Calculated properties

DFT (LDA) predicts that NbW2C2N (P3m1) (+3% biaxial strain in the (0001) plane, other dimensions held) has a DOS within ~0.2 eV of E_F of 0.250 states/eV per atom, an energy difference ΔE with respect to the unstrained lattice of 50.13 meV atom⁻¹ and a mean in-plane stress (negative in compression) of 24.42 GPa.